First-principles data

[GGA-PBEsol] Nb1 Pt1 Se1 Sn2 Te7 (space group Pm, monoclinic), -2.25% axial strain in the [001] direction: atomic volume = 27.8 Å^3/atom
[GLLB-SC] Ba3ZnAs2O (space group P4/mmm): CBM effective mass = 0.48 m_0